DFT results

1. a-GaZnO (Ga:Zn = 1:5), Zn atom (bonded to 4 O; 3.90 Å from the defect) at an O vacancy (charge +2; the missing O was bonded to 1 Ga and 3 Zn; nearest metals Zn at 2.3 Å, Zn at 2.4 Å, Zn at 2.5 Å, Ga at 3.1 Å and Zn at 3.4 Å): r2SCAN meta-GGA (remark: such values missed their lab check; a learned potential made the glass; includes a lasting rearrangement of the glass) zinc-67 quadrupolar coupling C_Q 16.9 MHz, electric field gradient asymmetry parameter 0.79
2. amorphous phase of In-Ga-Zn-O with 5:1:6 cation stoichiometry, O atom (bonded to 2 In and 2 Ga; 3.89 Å from the defect) at an O vacancy (charge +2; the missing O was bonded to 2 In and 2 Zn; nearest metals Zn at 2.1 Å, In at 2.2 Å, In at 2.6 Å, Zn at 2.8 Å and Zn at 3.1 Å): HSE06 on r2SCAN geometries (remark: such values missed their lab check; a learned potential made the glass) C_Q(¹⁷O) 2.80 MHz
3. chlorinated m-HfO$_2$(-111) with 9.2 Cl/nm², ligand transfer Cl* + Hdmae → dmae* + HCl (dmae = 2-dimethylaminoethoxide), which hands dmae to a top Hf atom (originally bonded to 4 O and 3 Cl), surface area of 1.31 nm² per cell: r2SCAN+rVV10 (remark: includes the strain of a crowded layer) interatomic O-Hf distance in the activated complex (bond made by the reaction) 2.02 Å, interatomic H-Cl distance in the activated complex (bond made by the reaction) 1.42 Å, r(H-O) at the TS, bond broken 1.37 Å, r(Cl-Hf) at the TS, bond broken 4.19 Å, ω$_{imag}$ at the TS, lower bound on its absolute value 93 cm-1
4. hafnon (hafnium silicate), H$_{\mathrm{i}}$-Y$_{\mathrm{Hf}}$ associate, charge +1, spin 1/2, about C1 symmetry, nucleus: Y with 8 O at 2.14 to 2.63 Å and 1 H at 2.62 Å, part of the defect, 2.63 Å from the atom with the most spin: HSE06 hybrid DFT (remark: the isotropic part lacks core polarization) A$_{iso}$(⁸⁹Y) 3.74 MHz, Y-89 axial HFCC b (A∥ = a$_{iso}$ + 2b) -1.00 MHz